Simulation summary

Sc$_{2}$TiB$_{6}$ (P-31m), Lu on the Sc site, site fraction 1/12 / DFT-r2SCAN / substitutional energy: 0.6 eV
CaAl$_{3}$Ge (P1), Sr on the Ca site, site fraction 1/5 / MACE-MPA-0 (machine-learned potential) / substitutional energy: -0.1 eV
Mo$_{3}$Ni (Pm-3n), Pd on the Ni site, site fraction 1/8 / DFT-HSE06 / substitutional energy: 0.0 eV
Na$_{4}$UO$_{5}$ (I4/m), Nb on the U site, site fraction 1/4 / DFT-HSE06 (remark: doubtful: it includes the strain energy of another functional's geometry) / substitutional energy: 5.6 eV
MgScAu$_{2}$Si$_{2}$ (Amm2), Al on the Si site, site fraction 1/8 / DFT-r2SCAN / substitutional energy: 0.2 eV
Hg$_{4}$Zn$_{3}$Se$_{2}$Te$_{5}$ (Cm), Li on the Hg site (site 3 of 4), site fraction 1/12 / r²SCAN+D3(BJ)-ATM+SOC (remark: doubtful: it includes the strain energy of another functional's geometry) / substitutional energy: -1.4 eV
Ba$_{2}$SrRuO$_{6}$ (R-3), S on the O site, site fraction 1/18 / DFT-PBEsol (remark: not the ground state) / substitutional energy: 2.3 eV
Sc$_{5}$Pt$_{4}$Ga (P4/mmm), Al on the Ga site, site fraction 1/4 / N12 (remark: doubtful: it includes the strain energy of another functional's geometry) / substitutional energy: 0.4 eV
MoCr$_{2}$ (Fd-3m), Co on the Cr site, site fraction 1/16 / PET-OMat-S (machine-learned potential) / substitutional energy: -0.2 eV
LaAlO$_{3}$ (Imma), Ga on the Al site, site fraction 1/12 / DFT-r2SCAN / substitutional energy: 3.4 eV
C15 NbCr$_{2}$, As on the Cr site, site fraction 1/16 / DFT-r2SCAN / substitutional energy: -1.7 eV
Sn$_{5}$Ge$_{7}$ (P3m1), Ga on the Ge site (site 1 of 7), site fraction 1/21 / r²SCAN+SOC (remark: doubtful: it includes the strain energy of another functional's geometry) / substitutional energy: -0.1 eV